r2SCAN predicts that LaZnPS (R$\bar{3}$m, #166) has a volume of 23 Å³/atom.

RS-DDH predicts that a neutral Ba vacancy (11-fold site) in Ba2YB2O6Cl (P21/m) (48-atom cell) has a calculated widest gap near the Fermi level of 5.039 eV, a calculated gap between filled and empty levels of 1.466 eV, a net spin moment of the cell of 2 μB and a largest spin moment on one atom of 0.403 μB.

r2SCAN gives Cu substituting for Ni (13-fold site) in Ni6Ge2Si (P-62m) (1 in 18) (remark: doubtful: it relaxed to a cell whose proportions differ from the given one's by over 8%) a density of states within about 0.4 eV of the Fermi level of 0.264 states/eV per atom.

AM05 gives CoPd$_2$ (Immm, #71) a density of states within about 0.2 eV of the Fermi level of 1.035 states/eV per atom, a mean Fermi velocity of 3.020 10⁵ m/s, a spin polarisation near the Fermi level of -74.18 % and a largest spin moment on one atom of 2.037 μB.